First-principles data

diamond (C), substitutional La dopant (LaC), charge state +1, free-carrier scattering neglected, defect concentration 1 × 10²⁰ cm⁻³ by PBEsol (partly with r²SCAN force constants) + T-matrix and Boltzmann transport (remark: the same calculation in r2SCAN missed its lab check on dopants that give free carriers; from a small supercell, whose images affect the defect strongly) → κ_lat at 300 K with the defects modeled as pure mass disorder 513 W/m-K, lattice thermal conductivity κL at 300 K including only the force-constant perturbation of the defect 761 W/m-K
diamond cubic Si, vacant Si lattice site, defects of charge +2, ignoring scattering from mobile carriers by r²SCAN + T-matrix and Boltzmann transport (remark: this method missed its lab check on dopants that give free carriers; the change in the bonds probably reaches beyond the atoms calculated; a lower structure may have been missed; this charge state may not be the stable one; rough, as an atom is too loosely held to be harmonic; sensitive to a small gap between the defect's levels) → κL at 300 K with 1 × 10¹⁷ defects/cm³ 163 W/m-K, kL (300 K, defect conc. 1e18 cm⁻³) 152 W/m-K, κph (T = 300 K, n_def = 1 × 10¹⁹ cm⁻³) 114 W/m-K, phonon thermal conductivity at 300 K and a defect density of 1 × 10²⁰ cm⁻³ 50.9 W/m-K
hexagonal GaN, Be atom occupying a Ga lattice site (BeGa), defects of charge -1 at 1×10²⁰ cm⁻³, no scattering by free electrons or holes, mean over crystal directions by PBEsol (partly with r²SCAN force constants) + T-matrix and Boltzmann transport (remark: the same calculation in r2SCAN missed its lab check on dopants that give free carriers; the defect's scattering is probably a little low) → lattice thermal conductivity (T = 300 K, boundary mean free path Λb = 20 nm) 16.9 W/m-K, lattice thermal conductivity (T = 300 K, boundary mean free path Λb = 100 nm) 40.1 W/m-K, lattice thermal conductivity (T = 300 K, boundary mean free path Λb = 1000 nm) 85.6 W/m-K
3C-SiC, In atom occupying a C lattice site (InC), q = +2, 2S = 3, no scattering by free electrons or holes by HSE06 (partly with r²SCAN force constants) + T-matrix and Boltzmann transport (remark: the same calculation in r2SCAN missed its lab check on dopants that give free carriers; the defect's scattering is probably a little low; leaves out scattering by the defect's spin or reorientation; may not be converged in the phonon mesh; rough, as it's largely extrapolated to long waves; from a small supercell, whose images affect the defect strongly) → κL at 300 K with 1 × 10²¹ defects/cm³ 51.7 W/m-K
bixbyite In2O3 [Ia-3], interstitial Mg, charge +2, no free-carrier scattering, 1e20 defects/cm³ by HSE06 (partly with r²SCAN force constants) + T-matrix and Boltzmann transport (remark: the same calculation in r2SCAN missed its lab check on dopants that give free carriers; the defect's scattering is probably a little low) → lattice thermal conductivity κL at 300 K with the defect modeled as a massless force-constant perturbation 11.0 W/m-K
zinc-blende InP [F-43m], Si atom occupying an In lattice site (SiIn), charge state +1, free-carrier scattering neglected, defect concentration 1 × 10²⁰ cm⁻³ by HSE06 (partly with r²SCAN force constants) + T-matrix and Boltzmann transport (remark: the same calculation in r2SCAN missed its lab check on dopants that give free carriers; the defect's scattering is probably a little low) → lattice thermal conductivity (T = 300 K, boundary mean free path Λb = 20 nm) 3.91 W/m-K, lattice thermal conductivity (T = 300 K, boundary mean free path Λb = 100 nm) 8.91 W/m-K, lattice thermal conductivity (T = 300 K, boundary mean free path Λb = 1000 nm) 19.5 W/m-K
zinc-blende AlAs [F-43m], P atom occupying an As lattice site (PAs), defect conc. 1E20/cm³, charge 0 by PBEsol (partly with r²SCAN force constants) + T-matrix and Boltzmann transport (remark: the same calculation in r2SCAN missed its lab check) → lattice thermal conductivity (T = 300 K, boundary mean free path Λb = 20 nm) 7.10 W/m-K, lattice thermal conductivity (T = 300 K, boundary mean free path Λb = 100 nm) 16.2 W/m-K, lattice thermal conductivity (T = 300 K, boundary mean free path Λb = 1000 nm) 33.4 W/m-K
wurtzite AlN, As atom occupying an Al lattice site (AsAl), charge state +2, free-carrier scattering neglected, defect concentration 1 × 10²⁰ cm⁻³ by HSE06 (partly with r²SCAN force constants) + T-matrix and Boltzmann transport (remark: the same calculation in r2SCAN missed its lab check on dopants that give free carriers; the defect's scattering is probably a little low) → lattice thermal conductivity perpendicular to the c axis at 300 K 183 W/m-K, lattice thermal conductivity along the c axis at 300 K 175 W/m-K
corundum-type Ga2O3, mean over all directions by r²SCAN + Boltzmann transport (3- and 4-phonon scattering) (remark: not checked against measurements) → lattice thermal conductivity κ_pure at 300 K (no phonon-isotope scattering) 16.5 W/m-K
diamond-cubic Ge, substitutional vanadium dopant, q = -1, 2S = 2, no scattering by free electrons or holes by PBEsol (partly with r²SCAN force constants) + T-matrix and Boltzmann transport (remark: the same calculation in r2SCAN missed its lab check on dopants that give free carriers; leaves out scattering by the defect's spin or reorientation; from a small supercell, whose images affect the defect strongly; the host's gap nearly or wholly closes in this functional) → κL at 300 K with 1 × 10¹⁷ defects/cm³ 49.8 W/m-K, kL (300 K, defect conc. 1e18 cm⁻³) 49.1 W/m-K, κph (T = 300 K, n_def = 1 × 10¹⁹ cm⁻³) 44.3 W/m-K, phonon thermal conductivity at 300 K and a defect density of 1 × 10²⁰ cm⁻³ 29.9 W/m-K, κL at 300 K with 1 × 10²¹ defects/cm³ 13.3 W/m-K
cubic BAs [F-43m], Mo on B's site, charge +1, 2 unpaired electrons, no free-carrier scattering by r²SCAN + T-matrix and Boltzmann transport (remark: this method missed its lab check on dopants that give free carriers; leaves out scattering by the defect's spin or reorientation; rough, as it's largely extrapolated to long waves) → κL at 300 K with 1 × 10²¹ defects/cm³ 35.2 W/m-K
B4 ZnO, F interstitial (F_i), direction-averaged, defect charge -1, carrier-phonon scattering not included by PBEsol (partly with r²SCAN force constants) + T-matrix and Boltzmann transport (remark: the same calculation in r2SCAN missed its lab check on dopants that give free carriers; the defect's scattering is probably a little low) → κL at 300 K with 1 × 10¹⁷ defects/cm³ 46.4 W/m-K, kL (300 K, defect conc. 1e18 cm⁻³) 46.2 W/m-K, κph (T = 300 K, n_def = 1 × 10¹⁹ cm⁻³) 44.9 W/m-K, phonon thermal conductivity at 300 K and a defect density of 1 × 10²⁰ cm⁻³ 36.2 W/m-K, κL at 300 K with 1 × 10²¹ defects/cm³ 16.9 W/m-K